Simulation summary

According to GGA-PBEsol, the (100) Rh2O3(II)-type Fe2O3 surface (space group Pbcn, #60) (13.8 Å film) has a magnetization M of 0.60 μ_B/atom.
At the PET-MAD-S 1.6 (machine-learned potential) level, V_Cu (q = 0) in tetragonal CsCuF3 (space group I4/mcm, #140) (30-atom cell, from the pure elements) shows an energy of formation of 2.02 eV.
At the GGA-PBEsol level, a (110) slab of MnFe2PdNi2 (about 7 Å thick (on the ordered crystal's own axes), with Co for the outermost Mn) shows a work function φ of 4.66 eV.
According to DFT-LDA, tetragonal CoNi3Cu2 (space group P4mm, #99) has a DOS within ~0.2 eV of EF of 1.216 states/eV per atom, a spin polarization near the Fermi level of -64.26 % and a largest atomic spin magnetic moment of 1.597 μ_B.
At the HSE06 hybrid DFT level, triclinic Co2Ni2PdPt5Cu6 (space group P1, #1) shows a magnetization M of 0.45 μ_B/atom.
At the HISS level, the (10-10) surface of Fe7GaAl4 (space group P-3m1) (7.0 Å film) (remark: doubtful: the cells may differ in a second way, such as a distortion that only some of them made, so their differences needn't come from the stated change) shows a magnetization M of 1.61 μ_B/atom.
At the GGA-PBEsol level, a neutral O vacancy (site 1 of 3) in LiMnBO3 (space group P-6) (36-atom cell) (remark: not the ground state) shows a net μ_spin per cell of 30 μ_B and a largest atomic spin magnetic moment of 4.159 μ_B.
According to r²SCAN+D3(BJ)-ATM, Ca_Ba in monoclinic Ba2LaNbO6 (space group C2/m, #12) (1 in 6) has a calculated largest gap near EF of 3.668 eV and a calculated HOMO-LUMO energy gap ΔEHL of 3.668 eV.
At the r²SCAN+D3(BJ) level, a sheet of In7GaSe5S3 (space group Pm) (2 layers) (remark: doubtful) shows an electron affinity of 4.30 eV.
According to HSE06 hybrid DFT, the (010) monoclinic Cs2SrZn2S4 surface (space group C2/m, #12) (8.1 Å film) has a calculated E_gap of 2.56 eV.
At the PET-OMat-S (machine-learned potential) level, orthorhombic ReFe (space group Pmma, #51) shows a volume of 12.7 Å3/atom.
According to GGA-PBEsol, Sb_S (3-fold site) in monoclinic LaCuS2 (space group P21/c, #14) (1 in 16) has a ΔE_sub of 2.61 eV.
At the HSE06 hybrid DFT level, a neutral C vacancy (site 2 of 6) in Si2C3 (space group Cm) (50-atom cell, Si-rich) shows an energy of formation of 3.89 eV.
According to HSE06 hybrid DFT, the (10-10) hexagonal ScCuIn surface (space group P-62m, #189) (19.0 Å film) has a calculated E_gap of 0.00 eV.
According to AM05, N_O (site 4 of 8) in monoclinic CdZnGeO4 (space group Cm, #8) (12.5% N) has a net μ_spin per cell of 0.982 μ_B and a largest atomic spin magnetic moment of 0.575 μ_B.
According to r2SCAN meta-GGA, Ta4W3Ir (space group Pmmm) has an a-axis length of 3.239 Å, a b of 4.543 Å and a c lattice constant of 9.034 Å.